DFT results

compound & method & remark & bond dissociation energy at 0 K [eV] \\
\hline
gas-phase dissociation SiF2(OSiMe3) → SiF(OSiMe3) + F & PBE0-D3(BJ)//ωB97X-D3(BJ) & not checked against measurements & 4.59 \\